Crystal	Functional	Shortest bond from adsorbate Co to surface Co [Å]	Shortest bond from adsorbate O to surface Co [Å]	Longest Co-C bond length within the adsorbate [Å]	C-C bond length within the adsorbate [Å]	Co-O bond length within the adsorbate [Å]
CoOCp adsorbed on Co(0001)	rev-vdW-DF2	2.39	1.90	2.07	1.43	1.82